Formula & Symmetry & Functional & Drude plasma frequency [eV] \\
\hline
Ni$_2$Na$_2$KN$_2$ & P4/mbm & r2SCAN+rVV10, from the optical spectrum & 4.53 \\
CsCl-type PdMg & - & r2SCAN, from the optical spectrum & 7.85 \\
Cu$_2$LiSi & Fm$\bar{3}$m & r2SCAN, from the optical spectrum & 7.76 \\
Nb$_5$N$_7$ & Immm & r2SCAN, from the optical spectrum & 4.12 \\
Li$_5$Sb$_4$ & I4/mmm & r2SCAN+rVV10, from the optical spectrum & 7.57 \\
LuTe$_2$ & Immm & r2SCAN+rVV10, from the optical spectrum & 3.91 \\
ZrBrCl$_2$ & Cmcm & r2SCAN, from the optical spectrum & 2.60 \\
ZnBaGe & P6$_3$/mmc & r2SCAN, from the optical spectrum & 1.87 \\